Computed values

hexagonal PtTl [P6₃/mmc] was studied in r2SCAN, where its E_form equals -0.19 eV/atom. MoRuBi4 [P21212] was studied in r2SCAN+rVV10, where its E_form equals 0.24 eV/atom. rhombohedral Ni₂ZnGe₃ [R3m] was studied in r2SCAN, where its E_form equals -0.16 eV/atom. orthorhombic Sr₂Si₅N₈ [Pnma] was studied in r2SCAN+rVV10, where its E_form equals -1.46 eV/atom.